Cd2Pb2S3Se (space group No. 166) / mBEEF (remark: doubtful: it includes the strain energy of another functional's geometry) / formation energy -0.53 eV per atom
Al3InSc2N6 (space group No. 164), +1.6% (0001) biaxial strain / DFT-PBEsol / lowest optical phonon at the zone centre (negative if imaginary) 92.45 cm⁻¹ / mean lattice thermal conductivity at 300 K 9.196 W/(m K) / lattice thermal conductivity across the c axis at 300 K 9.757 W/(m K) / lattice thermal conductivity along the c axis at 300 K 8.072 W/(m K) / mean lattice thermal conductivity at 300 K with a single isotope of each element 9.200 W/(m K)
Ca2Sn2GeP (space group P4mm) / HSE03 / calculated band gap 0.00 eV
C40 CrSi2 (space group No. 180) / GW (G₀W₀@r2SCAN) / calculated band gap 0.53 eV [experiment: band gap 0.34 eV (300 K, bulk sample)]